Calculated properties

According to r²SCAN, Si substituting for In in CrVO4-type InPO4 (Cmcm) (1 in 6) has a lattice parameter along the a axis of 5.280 Å, a length of lattice vector b of 7.968 Å, a unit-cell parameter c of 6.729 Å, an average of the 6 shortest interatomic distances from the doping site of 1.818 Å and a change in average atomic volume of -2.979 %. According to optB88-vdW, the point defect Te_{Al} in orthorhombic Al2O3 (Pbcn) (dopant: Te, 12.5%) (remark: doubtful) has a total spin magnetic moment of the cell of 0.124 μB and a max. atomic spin moment ms of 0.053 μB. According to GGA-PBEsol, the point defect S_{O} (site 1 of 2) in kotoite-type Mn3B2O6 (1/24 substitution) (remark: not the ground state) has a total spin magnetic moment of the cell of 60 μB and a max. atomic spin moment ms of 4.320 μB. According to revTPSS, W substituting for Ta in TaNbCo3Cu (R3m) (1 in 4) (remark: doubtful: it includes the strain energy of another functional's geometry) has a substitutional energy of 0.80 eV. According to HSE, the (010) surface of MgCdHg3Te5 (Imm2) (6.9 Å film) has a valence band maximum below the vacuum level of 5.40 eV. According to PET-OMat-S (machine-learned potential), Cu2MgSnSTe3 (Cm) has a V/N of 27.9 Å^3/atom. At the r²SCAN+rVV10 level, the point defect Si_{Ge} (9-fold site) in orthorhombic Ni4Sc3Ge4 (Immm) (1/12 substitution) shows an electronic density of states near the Fermi level (within about 0.4 eV) of 0.507 states/eV per atom. According to DFT-LDA, the hexagonal Ag2Ba (11-20) surface (P6/mmm) (14.4 Å thick layer) has a workfunction of 3.29 eV. According to SevenNet-0 (machine-learned potential), the point defect V_{Rh}× (next to 4 Mo and 8 Rh) in orthorhombic Rh2Mo (Cmcm) (36-site supercell, μ_Rh at the Rh-rich limit) has a ΔEf of 2.26 eV. At the HSE level, tetragonal Al3FeMn2 (P4/mmm) shows an electronic density of states near the Fermi level (within about 0.2 eV) of 0.288 states/eV per atom, a spin polarization P close to the Fermi level of -28.14 % and a max. atomic spin moment ms of 3.499 μB. According to r²SCAN, the monoclinic Al3Au2Ba (110) surface (C2/m) (12.5 Å thick layer) has a surface energy per unit area of 0.94 J/m². At the vdW-DF3-opt1 level, monoclinic ordered Mg0.5Zn0.5S0.5Se0.5 (Cm) shows a calculated band gap Eg of 1.86 eV. According to r²SCAN, a neutral K vacancy in KH2CoPO5 (Pmn21) (40-atom cell, from the pure elements) (remark: doubtful) has a ΔEf of 3.76 eV. At the GGA-PBEsol level, TiHf6Zr2 (Amm2) shows an electronic density of states near the Fermi level (within about 0.4 eV) of 0.999 states/eV per atom and an energy of mixing ΔE_mix (reference states: TiZr8 and TiHf8, both in space group P6/mmm) of -11.86 meV per atom. According to GGA-PBEsol, the point defect V_{Sc}× (6-fold site) in cubic CuSc5S8 (F-43m) (28-atom cell, μi = μi(pure element)) (remark: doubtful) has a ΔEf of 7.87 eV. At the r²SCAN+D3(BJ) level, NbTe3 (Cmcm) shows a V/N of 26.4 Å^3/atom.